First-principles data

Crystal	Symmetry	Case	Functional	Remark	Result
hexagonal Mg6Y2Zr	P6/mmm	neutral H in an interstitial position (H_{i}), periodic cell with 27 atoms	DFT-r2SCAN	-	DOS within ~0.4 eV of EF 0.765 states/eV per atom
orthorhombic ScInS3	Cmc21	freestanding sheet, 2L	r²SCAN+D3(BJ)	doubtful	me* 0.78 m_e
Na4FeO3	Cc	-	GW (G0W0 from r²SCAN)	-	calculated maximum gap around the Fermi energy 1.341 eV; calculated electronic gap between occupied and empty levels 1.341 eV
trigonal W3VS4Se4	P3m1	neutral vacant W site (Va_{W}) (next to 6 Se), periodic cell with 36 atoms	HSE06+D3(BJ)	-	DOS within ~0.4 eV of EF 0.194 states/eV per atom; spin polarization P close to the Fermi level -4.92 %; M_tot per cell 3.823 μB; maximum atom-resolved spin moment 1.132 μB
monoclinic MgPbBr4	P2/m	Sn at the Pb position (Sn_{Pb}), 1 out of 4	r²SCAN+rVV10	-	substitutional energy 0.68 eV
monoclinic ordered W0.25Mo0.75P1.5As0.5	Cm	-	DFT-HSE06	-	DOS within ~0.4 eV of EF 0.128 states/eV per atom
LaGaAl3	I4mm	(100) surface, 6.4 Å film	DFT-r2SCAN	-	electron work function 4.01 eV
monoclinic Ti3TaAl4	C2/m	neutral H in an interstitial position (H_{i}), vs. pure elements, 32 atoms/cell	DFT-PBEsol	-	E_form -0.16 eV